First-principles data

Calculations on a S-for-O substitution adjacent to an O self-interstitial in low quartz (SiO2) (charge +1, spin 1/2, about C1 symmetry, nucleus: O with 2 Si at 1.61 to 1.62 Å, 2.98 Å from the atom with the most spin) with HSE yield a ¹⁷O A-tensor eigenvalue of smallest magnitude of -2.86 MHz, an oxygen-17 hyperfine interaction tensor eigenvalue with the middle absolute value of -2.88 MHz, a principal component of A(¹⁷O) with the largest absolute value of -11.7 MHz and a core spin-polarisation contribution to A_iso(¹⁷O) of 2.17 MHz. Calculations on a Si-for-Zr substitution adjacent to a Ti-for-Zr substitution in monoclinic ZrO2 (space group No. 14) (charge -1, spin 1/2, about C1 symmetry, nucleus: O with 1 Ti at 2.12 Å and 3 Zr at 2.14 to 2.26 Å, 2.12 Å from the atom with the most spin) with HSE yield a ¹⁷O A-tensor eigenvalue of smallest magnitude of -1.72 MHz, an oxygen-17 hyperfine interaction tensor eigenvalue with the middle absolute value of 4.46 MHz, a principal component of A(¹⁷O) with the largest absolute value of 5.19 MHz and a core spin-polarisation contribution to A_iso(¹⁷O) of 0.36 MHz. Calculations on a Ga-for-Al substitution adjacent to a missing Al atom in α-Al2O3 (charge -2, spin 1/2, about C1 symmetry, nucleus: O with 3 Al at 1.77 to 1.85 Å, 2.71 Å from the atom with the most spin) with HSE yield a ¹⁷O A-tensor eigenvalue of smallest magnitude of -0.04 MHz, an oxygen-17 hyperfine interaction tensor eigenvalue with the middle absolute value of -0.08 MHz, a principal component of A(¹⁷O) with the largest absolute value of -13.4 MHz and a core spin-polarisation contribution to A_iso(¹⁷O) of 3.36 MHz. With HSE, we obtain for Ga on Hf's site next to a vacancy of O in HfZrO4 (space group Pc) (polar orthorhombic phase, Hf and Zr in alternate (001) planes, charge 0, spin 1/2, on the O site with 2 Hf and 1 Zr at a mean 2.11 Å, about C1 symmetry, nucleus: O with 1 Hf at 2.03 Å, 1 Ga at 2.05 Å and 1 Zr at 2.15 Å, 2.05 Å from the atom with the most spin) (remark: this charge is never the stable one) a ¹⁷O A-tensor eigenvalue of smallest magnitude of -65.0 MHz, an oxygen-17 hyperfine interaction tensor eigenvalue with the middle absolute value of -65.3 MHz, a principal component of A(¹⁷O) with the largest absolute value of -102 MHz and a core spin-polarisation contribution to A_iso(¹⁷O) of 9.19 MHz. With HSE, we obtain for interstitial C in beta-Ga2O3 (space group C2/m) (charge +1, spin 1/2, about C1 symmetry, nucleus: O with 1 C at 1.40 Å and 2 Ga at 1.93 to 2.10 Å, 1.4 Å from the atom with the most spin) (remark: this charge is never the stable one) a ¹⁷O A-tensor eigenvalue of smallest magnitude of -0.10 MHz, an oxygen-17 hyperfine interaction tensor eigenvalue with the middle absolute value of -2.66 MHz, a principal component of A(¹⁷O) with the largest absolute value of -44.6 MHz and a core spin-polarisation contribution to A_iso(¹⁷O) of 9.88 MHz. With HSE, we obtain for a Rh-for-Ge substitution in rutile GeO2 (space group No. 136) (charge 0, spin 1/2, about D2h symmetry, nucleus: O with 2 Ge at 1.86 to 1.89 Å and 1 Rh at 1.95 Å, 1.95 Å from the atom with the most spin, mean of 4 alike) a ¹⁷O A-tensor eigenvalue of smallest magnitude of 2.47 MHz, an oxygen-17 hyperfine interaction tensor eigenvalue with the middle absolute value of 4.19 MHz, a principal component of A(¹⁷O) with the largest absolute value of -16.5 MHz and a core spin-polarisation contribution to A_iso(¹⁷O) of 4.26 MHz. With HSE, we obtain for F on O's site next to Lu on Hf's site in monoclinic HfO2 (space group P21/c) (charge -1, spin 1/2, on the O site with 3 Hf at a mean 2.08 Å, about C1 symmetry, nucleus: O with 4 Hf at 2.12 to 2.29 Å, 2.13 Å from the atom with the most spin) a ¹⁷O A-tensor eigenvalue of smallest magnitude of 2.24 MHz, an oxygen-17 hyperfine interaction tensor eigenvalue with the middle absolute value of 3.55 MHz, a principal component of A(¹⁷O) with the largest absolute value of -18.5 MHz and a core spin-polarisation contribution to A_iso(¹⁷O) of 4.16 MHz. With HSE, we obtain for a Ti-for-Mg substitution adjacent to a missing Mg atom in periclase (MgO) (charge -2, spin 1, about C2v symmetry, nucleus: O with 4 Mg at 1.98 to 2.06 Å and 1 Ti at 2.09 Å, 2.09 Å from the atom with the most spin, mean of 2 alike) a ¹⁷O A-tensor eigenvalue of smallest magnitude of -2.54 MHz, an oxygen-17 hyperfine interaction tensor eigenvalue with the middle absolute value of 3.80 MHz, a principal component of A(¹⁷O) with the largest absolute value of 4.77 MHz and a core spin-polarisation contribution to A_iso(¹⁷O) of 0.61 MHz.